First-principles data

## BF3(ads) on dehydrated amorphous SiO2, 1.4 free OH per 100 Å², strained Si exposed, adsorbed as the whole molecule, 0.69 per square nanometre
HSE06-D3//r2SCAN+rVV10 results
remark: the same calculation in r2SCAN+rVV10 missed its lab check; one small patch, and a learned potential made the glass; the surface is metastable, as it has a lower form; at best metastable, as a reacted form is lower in r2SCAN+rVV10
adsorption energy, negative when adsorption is favourable: -0.68 eV